Calculated properties

| Formula | Symmetry | Functional | Remark | E_f [eV/atom] | measured |
|---|---|---|---|---|---|
| Ca4Zn | I4/mmm, #139 | PET-OMAD-S (machine-learned potential) | - | -0.09 | - |
| ScCu2Si2 | I4/mmm, #139 | vdW-DF2 | - | -0.28 | - |
| Ba2VS2Se2 | I4/mmm | DFT-PBEsol | - | -1.58 | - |
| LaAgSi | I4_1md, #109 | MACE-MPA-0 (machine-learned potential) | - | -0.54 | - |
| Ti3Ga | Pm-3n, #223 | DFT (LDA) | - | -0.38 | - |
| ordered GeS0.2Se0.4Te0.4 | R3m, #160 | DFT (r2SCAN) | - | -0.09 | - |
| Hf2MoPt | Fm-3m, #225 | SCAN | - | -0.81 | - |
| ordered Sc0.4In0.4Ga0.2N | R-3m, #166 | revTPSS | doubtful: it includes the strain energy of another functional's geometry | -0.70 | - |
| Pt6In2N | Fm-3m, #225 | DFT-PBEsol | - | 0.06 | - |
| TaNb3Ga2B2 | Cm | DFT (r2SCAN) | - | -0.51 | - |
| AlSi | P21/m | DFT (LDA) | doubtful: it includes the strain energy of another functional's geometry | 0.14 | - |
| HfTaN | Cmmm | PET-OMAD-S (machine-learned potential) | - | -1.19 | - |
| MgGa4P4S | R3m, #160 | DFT (LDA) | doubtful: it includes the strain energy of another functional's geometry | -0.59 | - |
| ordered InSb0.75As0.25 | P3m1, #156 | r²SCAN+SOC | - | -0.26 | - |
| Sc2Pd2PBiO2 | P4mm, #99 | DFT-PBEsol | - | -1.72 | - |
| LuSnSbO6 | P312 | vdW-DF2 | - | -2.30 | - |
| Al5P2AsSb2 | I-4m2 | DFT (r2SCAN) | - | -0.48 | - |
| MgY3O | Pmmm, #47 | rMS-RPBEl | - | -1.10 | - |
| Au3TaSe4 | P-43m | PET-OMAD-S (machine-learned potential) | - | -0.28 | - |
| HfVInN | P-3m1, #164 | r²SCAN+D3(BJ)-ATM | - | -0.93 | - |
| ordered In0.5Ga0.5Sb | Pmc2_1, #26 | r²SCAN+D3(BJ) | doubtful: it includes the strain energy of another functional's geometry | -0.19 | - |
| MgIrZn | Imma, #74 | SCAN+rVV10 | doubtful: it includes the strain energy of another functional's geometry | -0.41 | - |
| Nb2S5 | C2/m, #12 | hybrid DFT (HSE06) | doubtful: it includes the strain energy of another functional's geometry | -0.71 | - |
| ordered Hf0.25Ti0.75N | Pmmm, #47 | DFT (LDA) | doubtful: it includes the strain energy of another functional's geometry | -2.38 | - |
| BSCl | P2_1/m, #11 | DFT (LDA) | - | -0.76 | - |
| ordered Ge0.4375Si0.5625 | R3m, #160 | DFT (r2SCAN) | - | 0.01 | - |
| Nb2MoRu | P4/mmm, #123 | vdW-DF2 | - | -0.26 | - |
| Ga2AlAsN2 | P3m1 | DFT-PBEsol | - | -0.38 | - |
| Au2ZnSiS2Se2 | C2, #5 | r²SCAN+SOC | - | -0.35 | - |
| Fr2Na3I5 | C2/m, #12 | PET-MAD-S 1.6 (machine-learned potential) | - | -1.68 | - |
| YHfAl | P4/nmm | MACE-MPA-0 (machine-learned potential) | - | -0.25 | - |
| MgLa | P4/nmm, #129 | MACE-MPA-0 (machine-learned potential) | - | -0.04 | MgLa (β-brass type, Pm-3m): formation enthalpy -0.126 eV/atom (292 K) |